Cs2PtC2(11-20) deposited on monoclinic BiVO4(010) / r2SCAN+rVV10 / work of separation 0.811 J/m² / shortest distance across 2.73 Å / interface dipole -2.85 eV
P63/m PrBr3(10-10) on F-43m InP(110) / r2SCAN+rVV10 / work of separation 0.229 J/m² / shortest distance across 2.77 Å / interface dipole -0.0623 eV
PbS(100) deposited on MgSiAs2(110), coincidence cell 3 / r2SCAN+rVV10 / work of separation 0.731 J/m² / shortest distance across 2.19 Å / interface dipole -0.708 eV
Th(110) deposited on FeRh(110) / r2SCAN+rVV10 / work of separation 3.11 J/m² / shortest distance across 2.52 Å / contact potential -1.71 eV
Na3OCl(110) deposited on TiS2(0001) / r2SCAN+rVV10 / work of separation 0.557 J/m² / shortest distance across 2.64 Å / interface dipole -2.90 eV
SiC(110) (F-43m) deposited on MgF2(110) / r2SCAN+rVV10 / work of separation 1.15 J/m² / shortest distance across 1.65 Å / interface dipole 0.896 eV
Ta4AlC3(0001) deposited on LaMg2(111) / r2SCAN+rVV10 / work of separation 2.89 J/m² / shortest distance across 2.98 Å / contact potential 1.10 eV
Nb3S4(10-10) deposited on LaPb3(110) / r2SCAN+rVV10 / work of separation 1.57 J/m² / shortest distance across 2.86 Å / contact potential 0.371 eV
Pbcn V2C(010) on R-3c Ga2O3(0001) / r2SCAN+rVV10 (remark: this method failed a lab check: work of separation) / work of separation 2.38 J/m²
BAs(110) deposited on ZnSe(110) / r2SCAN+rVV10 / work of separation 0.647 J/m² / shortest distance across 2.06 Å / interface dipole 0.379 eV
Bi4Se3(0001) deposited on Hf3Te2(001) / r2SCAN+rVV10 / work of separation 0.361 J/m² / shortest distance across 3.74 Å / contact potential 0.424 eV
R3m KBrO3(11-20) on Cmcm Ta3N5(001) / r2SCAN+rVV10 / work of separation 1.07 J/m² / shortest distance across 1.81 Å / interface dipole -0.122 eV
Ag(111) deposited on polar orthorhombic ZrO2(210) / r2SCAN+rVV10 (remark: this method failed a lab check: work of separation) / work of separation 0.838 J/m²
Pnma TcP3(100) on R-3c Al2O3(01-12) / r2SCAN+rVV10 / work of separation 0.871 J/m² / shortest distance across 1.73 Å / interface dipole 1.46 eV
Cmcm ZrSi2(010) on I41/amd MoB(001), fit 2 / r2SCAN+rVV10 / work of separation 3.69 J/m² / shortest distance across 2.03 Å / contact potential 0.772 eV
Bi12GeO20(110) deposited on YAlO3(001), coincidence cell 2 / r2SCAN+rVV10 / work of separation 1.24 J/m² / shortest distance across 1.89 Å / interface dipole -0.718 eV
Zn(0001) deposited on body-centered cubic W(100), coincidence cell 3 / r2SCAN+rVV10 / work of separation 3.65 J/m² / shortest distance across 2.60 Å / contact potential -0.150 eV
Pm-3m SrTiO3(110) on P63mc PbI2(0001) [4H polytype], fit 2 / r2SCAN+rVV10 / work of separation 0.266 J/m² / shortest distance across 3.27 Å / interface dipole 0.189 eV
NbRuSb(110) deposited on Cu3VS4(110) / r2SCAN+rVV10 / work of separation 1.52 J/m² / shortest distance across 2.39 Å / interface dipole -1.69 eV
YMg(100) deposited on body-centered cubic W(110), coincidence cell 2 / r2SCAN+rVV10 / work of separation 3.14 J/m² / shortest distance across 2.88 Å / contact potential -1.94 eV
cubic SrZrO3(100) deposited on Ge(110), coincidence cell 4 / r2SCAN+rVV10 / work of separation 0.972 J/m² / shortest distance across 1.88 Å / interface dipole -1.83 eV
P212121 GeF2(101) on R-3m BaTiF6(11-20) / r2SCAN+rVV10 / work of separation 0.272 J/m² / shortest distance across 2.72 Å / interface dipole -0.299 eV
VTc(110) deposited on cubic TaN(100), coincidence cell 2 / r2SCAN+rVV10 / work of separation 3.92 J/m² / shortest distance across 2.31 Å / contact potential 1.68 eV
Hf2Si(001) deposited on TiSe(10-10) / r2SCAN+rVV10 / work of separation 2.89 J/m² / shortest distance across 2.57 Å / contact potential 0.268 eV